With DFT (r2SCAN), we obtain for Sr3Sn4O5Se6 in No. 8 a volume of 26.9 Å³ per atom. Calculations on BaZn(CO3)2 in No. 148 with PBE0 yield a magnetic moment of 0.00 μB per atom.